Simulation summary

We ran r²SCAN on Si on Hf's site next to interstitial Li in monoclinic HfO2 (space group P21/c) (charge +1, atom: Li with 5 O at 1.90 to 2.08 Å, 1 Si at 2.43 Å and 1 Hf at 2.78 Å, part of the defect) and found that its QTAIM atomic charge of Li in the ground state is 0.84 e.

When Li on Mo's site in amorphous Mo2C (mean over sites) is calculated with r²SCAN (remark: a learned potential made the glass), the net Bader charge of Li is 0.83 e, the Bader volume of Li is 2.8 Å³, the on-site magnetic moment of Li is 0 μ_B and the shortest interatomic distance from Li is 2.14 Å.